HfTa2O6 in P-3m1, No. 164
functional: MACE-MPA-0 (machine-learned potential)
remark: doubtful: it relaxed to a cell whose proportions differ from the given one's by over 8%
lowest optical phonon at the zone centre (negative if imaginary): 61.15 cm⁻¹

rock-salt LiCl in Fm-3m, No. 225, -1% [111] uniaxial strain
functional: r2SCAN meta-GGA
remark: doubtful
lowest optical phonon at the zone centre (negative if imaginary): 209.5 cm⁻¹

Sc3InN4 in P4/mmm, No. 123, +2% strain along the [100] axis, no transverse cell relaxation
functional: GGA-PBEsol
lowest optical phonon at the zone centre (negative if imaginary): 115.9 cm⁻¹

Ge5Si3 in P3m1, +0.5% biaxial strain in the (0001) plane
functional: GFN1-xTB (tight binding)
lowest optical phonon at the zone centre (negative if imaginary): 47.74 cm⁻¹

VSnO4 in Pnc2, No. 30
functional: GGA-PBE
lowest optical phonon at the zone centre (negative if imaginary): 130.8 cm⁻¹

B1 SrTe, (001) biaxial strain, ε = +1.6%
functional: r2SCAN meta-GGA
lowest optical phonon at the zone centre (negative if imaginary): 103.7 cm⁻¹

rhombohedral GaLaO3 in R-3c, No. 167
functional: r2SCAN meta-GGA
lowest optical phonon at the zone centre (negative if imaginary): 35.64 cm⁻¹

BeZnO2 in P3m1, -1.5% uniaxial strain along [1-100]
functional: GGA-PBE
lowest optical phonon at the zone centre (negative if imaginary): 176.2 cm⁻¹
mean electronic relative permittivity: 3.859

Sn2SSe in Pmm2, -1.5% uniaxial strain along [010], other dimensions held
functional: PET-OMat-S (machine-learned potential)
lowest optical phonon at the zone centre (negative if imaginary): -61.79 cm⁻¹

Sn3Zn2O5 in I4/mmm
functional: MACE-MPA-0 (machine-learned potential)
lowest optical phonon at the zone centre (negative if imaginary): -224.4 cm⁻¹

CdZnSe2 in R3m, No. 160
functional: GGA-PBEsol
lowest optical phonon at the zone centre (negative if imaginary): 41.23 cm⁻¹

AgBiCl4 in C2/m, No. 12
functional: optB88-vdW
lowest optical phonon at the zone centre (negative if imaginary): 21.98 cm⁻¹

WMoTe4, two-dimensional (2D) nanosheet
functional: PBE+U
lowest optical phonon at the zone centre (negative if imaginary): 66.72 cm⁻¹

SiC in P-6m2, No. 187
functional: GFN1-xTB (tight binding)
lowest optical phonon at the zone centre (negative if imaginary): 13.53 cm⁻¹

HfAgGe in I4/mmm, No. 139
functional: PET-OMat-S (machine-learned potential)
lowest optical phonon at the zone centre (negative if imaginary): 68.97 cm⁻¹

ZrTiO4 in C2/m, +0.75% biaxial strain in the (010) plane
functional: GGA-PBEsol
lowest optical phonon at the zone centre (negative if imaginary): 108.9 cm⁻¹

PbSrTi2O6 in Fm-3m, No. 225, lattice fixed to that of BaSrTi2O6
functional: MACE-MPA-0 (machine-learned potential)
lowest optical phonon at the zone centre (negative if imaginary): -185.3 cm⁻¹

ScBi2AlO6 in R3, No. 146
functional: SevenNet-l3i5 (machine-learned potential)
lowest optical phonon at the zone centre (negative if imaginary): 86.99 cm⁻¹

GeSi3 in R3m, No. 160
functional: SevenNet-l3i5 (machine-learned potential)
lowest optical phonon at the zone centre (negative if imaginary): 111.4 cm⁻¹

InN, at 1.5 GPa
functional: PBE+D3
lowest optical phonon at the zone centre (negative if imaginary): 76.56 cm⁻¹

HgZnSSe in R3m, at 4 GPa
functional: optB88-vdW
lowest optical phonon at the zone centre (negative if imaginary): -33.40 cm⁻¹

Al5Co3 in Im-3m, No. 229
functional: GGA-PBEsol
lowest optical phonon at the zone centre (negative if imaginary): -69.16 cm⁻¹

MnFe7 in P2/m, No. 10
functional: MEAM (force field)
lowest optical phonon at the zone centre (negative if imaginary): 93.69 cm⁻¹

MoAg in R-3m, No. 166
functional: GGA-PBEsol
lowest optical phonon at the zone centre (negative if imaginary): 95.88 cm⁻¹

Cd2SeS in P-4m2, No. 115, (001) biaxial strain, ε = +0.75%
functional: SevenNet-0 (machine-learned potential)
lowest optical phonon at the zone centre (negative if imaginary): 50.71 cm⁻¹

LaBi2O4Cl in P4/mmm, No. 123, strained +2.25% in shear between [110] and [001]
functional: GGA-PBEsol
lowest optical phonon at the zone centre (negative if imaginary): 51.18 cm⁻¹

WMoS4, sheet, +3.2% uniaxial strain along a shortest lattice vector
functional: GFN1-xTB (tight binding)
lowest optical phonon at the zone centre (negative if imaginary): 111.1 cm⁻¹

Zr4AlC3 in P63/mmc
functional: MACE-MPA-0 (machine-learned potential)
lowest optical phonon at the zone centre (negative if imaginary): 48.88 cm⁻¹

anatase TiO2 in I4_1/amd, No. 141
functional: GGA-PBE
lowest optical phonon at the zone centre (negative if imaginary): 119.1 cm⁻¹
mean electronic relative permittivity: 6.715
long-wavelength refractive index (mean over directions): 2.591
birefringence (extraordinary less ordinary index): -0.107
experiment: electronic permittivity 6.25 (anatase, single crystal, from square of refractive index), refractive index 2.5 (anatase), size of the birefringence 0.073 (anatase, at 589 nm, uniaxial negative)

Cd2YNbO6 in Fm-3m
functional: SevenNet-l3i5 (machine-learned potential)
lowest optical phonon at the zone centre (negative if imaginary): -269.0 cm⁻¹

MgW in Cmmm, No. 65, (010) biaxial strain, ε = -2%
functional: PET-OMat-S (machine-learned potential)
lowest optical phonon at the zone centre (negative if imaginary): 102.2 cm⁻¹

Pt3Hg in Pm-3m, No. 221, (111) biaxial strain, ε = -0.8%
functional: PET-OMAD-S (machine-learned potential)
lowest optical phonon at the zone centre (negative if imaginary): 103.8 cm⁻¹